Simulation summary

| Crystal | Functional | Remark | Result |
|---|---|---|---|
| bismuth oxychloride (001)/sodium yttrium sulfide (10-14) | r²SCAN+rVV10 | - | interface separation energy 0.610 J m-2; shortest film–substrate distance 2.72 Å; dipole-induced potential shift at the interface 0.249 eV |
| molybdenum phosphide (10-10)/Mo3Te4(10-11) | r²SCAN+rVV10 | - | interface separation energy 0.667 J m-2; shortest film–substrate distance 2.51 Å; ΔΦ (film relative to the substrate) 0.328 eV |
| strontium telluride (100)/tristrontium silicate (101) | r²SCAN+rVV10 | - | interface separation energy 0.981 J m-2; shortest film–substrate distance 2.28 Å; dipole-induced potential shift at the interface 0.829 eV |
| scandium chloride (0001)/magnesium bromide (0001) | r²SCAN+rVV10 | - | interface separation energy 0.177 J m-2; shortest film–substrate distance 3.74 Å; dipole-induced potential shift at the interface -0.0575 eV |
| R-3m LaSb5O12(10-14) on Fd-3m Gd2Ti2O7(110) | r²SCAN+rVV10 with HSE06 band edges | 4f levels left out | VBO (film relative to the substrate) -0.703 eV; CBO (film relative to the substrate) -0.490 eV |
| copper(100) on an yttrium dititanate (100) substrate | r²SCAN+rVV10 with HSE06 band edges | this method failed a lab check: a barrier's change between two metals on one substrate | electron barrier height 1.36 eV; hole barrier height 3.15 eV |
| tantalum nitride (10-11) (P-62m) on a c-BN(100) substrate, lattice match 2 | r²SCAN+rVV10 with HSE06 band edges | this method failed a lab check: a barrier's change between two metals on one substrate | electron barrier height 2.94 eV; hole barrier height 2.85 eV |
| iridium(111)–zircon-type hafnium silicate (101) interface | r²SCAN+rVV10 | this method failed a lab check: a work of adhesion's change between two substrates | work of interfacial separation per unit area 1.17 J m-2; effective work of adhesion min(W_sep, 2γ_metal) 1.17 J m-2; Young's contact angle 127 degrees |